DFT results

Al2Ga2Na (#139)
functional: DFT (PBEsol)
electrical resistivity of a square nanowire 8 nm wide at room temperature: 21.8 μΩ-cm

AlPtIrLi (#216)
functional: DFT (PBEsol)
electrical resistivity of a square nanowire 8 nm wide at room temperature: 11.8 μΩ-cm

InAu (#194)
functional: DFT (PBEsol)
electrical resistivity of a square nanowire 8 nm wide at room temperature: 21.7 μΩ-cm

BeThGe (#194)
functional: DFT (PBEsol)
electrical resistivity of a square nanowire 8 nm wide at room temperature: 43.0 μΩ-cm

Ti2NaO2N (#164)
functional: DFT (PBEsol)
electrical resistivity of a square nanowire 8 nm wide at room temperature: 44.4 μΩ-cm

ZnPd2Ca2 (#71)
functional: DFT (PBEsol)
electrical resistivity of a square nanowire 8 nm wide at room temperature: 13.6 μΩ-cm

InPd2Na (#139)
functional: DFT (PBEsol)
electrical resistivity of a square nanowire 8 nm wide at room temperature: 11.0 μΩ-cm

anti-NiAs-type RhB
functional: DFT (PBEsol)
electrical resistivity of a square nanowire 8 nm wide at room temperature: 16.7 μΩ-cm

ordered PtTe0.5Se0.5 (#160)
functional: DFT (PBEsol)
electrical resistivity of a square nanowire 8 nm wide at room temperature: 23.7 μΩ-cm

Ti2Mg2C (#164)
functional: DFT (PBEsol)
electrical resistivity of a square nanowire 8 nm wide at room temperature: 25.3 μΩ-cm

Zn2AuCs (#166)
functional: DFT (PBEsol)
electrical resistivity of a square nanowire 8 nm wide at room temperature: 26.9 μΩ-cm

LiGe (#123)
functional: DFT (PBEsol)
electrical resistivity of a square nanowire 8 nm wide at room temperature: 10.7 μΩ-cm

Zr3CS2 (#166)
functional: DFT (PBEsol)
electrical resistivity of a square nanowire 8 nm wide at room temperature: 39.9 μΩ-cm

AgNb4Hf2 (#139)
functional: DFT (PBEsol)
electrical resistivity of a square nanowire 8 nm wide at room temperature: 38.2 μΩ-cm

SrZnSi2 (Cmcm)
functional: DFT (PBEsol)
electrical resistivity of a square nanowire 8 nm wide at room temperature: 32.5 μΩ-cm

Be3Cu2Ni7Si2 (#166)
functional: DFT (PBEsol)
electrical resistivity of a square nanowire 8 nm wide at room temperature: 21.2 μΩ-cm

LuH (P-3m1)
functional: DFT (PBEsol)
electrical resistivity of a square nanowire 8 nm wide at room temperature: 29.9 μΩ-cm

Nb2NaCS2 (#164)
functional: DFT (PBEsol)
electrical resistivity of a square nanowire 8 nm wide at room temperature: 52.3 μΩ-cm

Cu6Sb (#123)
functional: DFT (PBEsol)
electrical resistivity of a square nanowire 8 nm wide at room temperature: 15.5 μΩ-cm

PtNaH2 (#123)
functional: DFT (PBEsol)
electrical resistivity of a square nanowire 8 nm wide at room temperature: 6.4 μΩ-cm

WTaNaB6 (#160)
functional: DFT (PBEsol)
electrical resistivity of a square nanowire 8 nm wide at room temperature: 47.9 μΩ-cm

L10 TiGa (P4/mmm)
functional: DFT (PBEsol)
electrical resistivity of a square nanowire 8 nm wide at room temperature: 19.0 μΩ-cm

ZnTi3B4 (#187)
functional: DFT (PBEsol)
electrical resistivity of a square nanowire 8 nm wide at room temperature: 29.8 μΩ-cm
electron–phonon resistivity ρe-ph at room temperature times mass density: 127.9 μΩ cm g/cm³

AlMgLi2 (#216)
functional: DFT (PBEsol)
electrical resistivity of a square nanowire 8 nm wide at room temperature: 21.4 μΩ-cm
electron–phonon resistivity ρe-ph at room temperature times mass density: 11.8 μΩ cm g/cm³

Heusler AlHfCu2 (#225)
functional: DFT (PBEsol)
electrical resistivity of a square nanowire 8 nm wide at room temperature: 23.4 μΩ-cm

Pt4Sr4SiP3 (#146)
functional: DFT (PBEsol)
electrical resistivity of a square nanowire 8 nm wide at room temperature: 217.2 μΩ-cm

RhCuBe2 (Fm-3m)
functional: DFT (PBEsol)
electrical resistivity of a square nanowire 8 nm wide at room temperature: 19.3 μΩ-cm

NiAs-type PbPt
functional: DFT (PBEsol)
electrical resistivity of a square nanowire 8 nm wide at room temperature: 23.5 μΩ-cm

PtBaGe3 (#107)
functional: DFT (PBEsol)
electrical resistivity of a square nanowire 8 nm wide at room temperature: 36.0 μΩ-cm

TcLaSi (#129)
functional: DFT (PBEsol)
electrical resistivity of a square nanowire 8 nm wide at room temperature: 86.2 μΩ-cm

ordered ThSb0.5P0.5 (#166)
functional: DFT (PBEsol)
electrical resistivity of a square nanowire 8 nm wide at room temperature: 49.8 μΩ-cm

Ni2ScSi2 (#139)
functional: DFT (PBEsol)
electrical resistivity of a square nanowire 8 nm wide at room temperature: 17.3 μΩ-cm